First-principles data

| Compound | Symmetry | Method | Closest P-Sc contact [Å] | Nearest-neighbor Sc-Sc distance [Å] |
|---|---|---|---|---|
| Sc₃P₂ | #62 | rev-vdW-DF2 | 2.590 | 3.015 |